Simulation summary

triclinic Mn2CrO6 (P1, triclinic)
functional: r2SCAN+U
E_form: -1.89 eV/atom

tetragonal Cs2RuO2Cl4 (I4/mmm, tetragonal)
functional: PBE
average volume per atom: 31.6 Å³/atom

CaPt2O4 (I41/a)
functional: r2SCAN
average volume per atom: 12.4 Å³/atom

tetragonal Mn2ZnSb2 (P42/nmc, tetragonal)
functional: r2SCAN+rVV10
average volume per atom: 24.3 Å³/atom

tetragonal Cs2BaCl4 (I-42d, tetragonal)
functional: HSE06
theoretical bandgap: 6.47 eV

orthorhombic NiCrO(PO4) (Pnma, orthorhombic)
functional: r2SCAN
density ρ: 4.38 g/cm^3
formation energy ΔEcp relative to the most competing phases: -10 meV atom⁻¹
cohesive energy: 5.36 eV/atom

monoclinic LaMgNi4B4 (C2, monoclinic)
functional: r2SCAN
average volume per atom: 12.1 Å³/atom

cubic MoCoGe (F-43m, cubic)
functional: r2SCAN
average volume per atom: 14.6 Å³/atom

tetragonal dimanganese arsenide
functional: PBE
density ρ: 7.42 g/cm^3
formation energy ΔEcp relative to the most competing phases: 3 meV atom⁻¹
cohesive energy: 3.77 eV/atom
Fermi-level density of states: 0.63 per eV per atom

orthorhombic Rb2S (rubidium sulphide) (Pbcm, orthorhombic)
functional: r2SCAN
E_form: -1.17 eV/atom
expt.: Rb2S (Fm-3m): formation enthalpy -83.2 kcal/mol (298 K)

monoclinic ZnNH (zinc imide) (Cc, monoclinic)
functional: the Wannier-Mott model (on r2SCAN's masses and permittivity)
remark: by the Wannier-Mott model
theoretical binding energy of the exciton associated with the optical gap: 0.10 eV

Re4CoOs2Ir (Amm2)
functional: r2SCAN
G-modulus: 237.4 GPa
modulus of elasticity in tension: 593 GPa

hexagonal Cr2BeB6 (P6/mmm, hexagonal), spin-paired calculation
functional: r2SCAN
G-modulus: 171 GPa
modulus of elasticity in tension: 424 GPa

BaMg(CO3)2 (R-3m)
functional: HSE06
theoretical Eg (direct): 6.15 eV

Fe3O2Br5 (C2/m)
functional: r2SCAN+U+rVV10
net magnetic moment μ: 0.00 μ_B/atom

KNaTiF6 (P4/nmm)
functional: r2SCAN
theoretical bandgap: 5.38 eV

orthorhombic LiCaAs (Pnma, orthorhombic)
functional: r2SCAN
G-modulus: 36.6 GPa
modulus of elasticity in tension: 87 GPa

ThCo2Zn2 (I4/mmm)
functional: r2SCAN
density ρ: 9.58 g/cm^3
formation energy ΔEcp relative to the most competing phases: 83 meV atom⁻¹
cohesive energy: 3.80 eV/atom
Fermi-level density of states: 0.57 per eV per atom

tetragonal Cs2SrSnI6 (P4/mmm, tetragonal)
functional: HSE06
theoretical Eg (direct): 1.46 eV

rhombohedral Na3Cr4O8 (R-3m, rhombohedral)
functional: r2SCAN
average volume per atom: 10.7 Å³/atom

orthorhombic Cu3PSeS3 (Pmn21, orthorhombic)
functional: HSE06
average volume per atom: 18.3 Å³/atom

orthorhombic Mo2BP (Amm2, orthorhombic)
functional: r2SCAN
G-modulus: 158 GPa
modulus of elasticity in tension: 395 GPa

orthorhombic AlSiO2(PO4) (I222, orthorhombic)
functional: r2SCAN
E_form: -2.84 eV/atom

hexagonal KLi2Ag3S3 (P63/mcm, hexagonal)
functional: r2SCAN+rVV10
theoretical bandgap: 1.30 eV

cubic MnVO3 (Im-3, cubic)
functional: r2SCAN
average volume per atom: 9.9 Å³/atom

tetragonal Ta3Ru5B2 (P4/mbm, tetragonal)
functional: PBE
average volume per atom: 13.4 Å³/atom

monoclinic Rb3Mn2F9 (C2, monoclinic)
functional: r2SCAN+U+rVV10
average volume per atom: 15.0 Å³/atom

ZnMoO4 (F-43m)
functional: HSE06
theoretical Eg (direct): 6.09 eV
expt.: ZnMoO4 (wolframite, P2/c): band gap 3.22 eV

monoclinic Na2LaTiO4 (P2/c, monoclinic)
functional: r2SCAN
average volume per atom: 13.4 Å³/atom

Cr3O4(OH)2 (Cm)
functional: r2SCAN
density ρ: 4.04 g/cm^3
formation energy ΔEcp relative to the most competing phases: 55 meV atom⁻¹
cohesive energy: 4.87 eV/atom

rhombohedral HgHf(BO3)2 (R-3, rhombohedral)
functional: HSE06
theoretical bandgap: 4.02 eV

tetragonal Mn2RhSn
functional: PBE
E_form: -0.14 eV/atom